Calculated properties

1. free-standing rock-salt (Fm-3m) MgO(100) slab with 7 cation layers, 3×3, bare, 1 Ba for Mg per cell (79 Å²), dopants in the topmost cation layer: one-shot HSE06 on r2SCAN+rVV10 orbitals and geometries (remark: the same calculation in r2SCAN+rVV10 missed its lab check) Ba segregation energy relative to the film center, negative if favourable -5.518 eV per Ba